First-principles data

At the r²SCAN level, Y5ZnS4 [I4/m] shows a first-neighbor distance r(Y–S) of 2.77 Å and a first-neighbor distance r(Y–Zn) of 2.80 Å.

At the r2SCAN+U level, CuNi2IrO6 [R3] shows a first-neighbor distance r(Ir–O) of 1.94 Å, a first-neighbor distance r(Cu–O) of 1.97 Å and a first-neighbor distance r(Ni–O) of 1.99 Å.